[r2SCAN ΔSCF on r2SCAN+rVV10 geometries] bare θ-TaN(0001), ending in Ta, surface Ta atom (bonded to H and 3 N, and to C and Si of the adsorbate; 0.1 Å above the adsorbate-free surface's top heavy atom) beside reacted SiMe2(NMe2)2 (split into C4H12NSi (on Ta) and C2H6N (on Ta)), surface coverage 1.12 nm⁻² (remark: its lab check passed, but had no case like this; the surface is metastable, as it has a lower form; other products may be lower): core-level Ta 4f7/2 binding-energy shift (relative to the substrate's own line) = -0.80 eV, initial-state part of the Ta 4f7/2 shift (relative to the substrate's own line) = -0.41 eV, final-state (screening) part of the Ta 4f7/2 shift (relative to the substrate's own line) = -0.39 eV